Simulation summary

InGaZnO4 in the amorphous state, O atom (bonded to 4 Zn at 1.89 to 2.00 Å), defect-free, melt-quenched sample 1 | r2SCAN (remark: such values missed their lab check; a learned potential made the glass) | C_Q(¹⁷O): -2.39 MHz | electric-field-gradient (EFG) asymmetry η: 0.19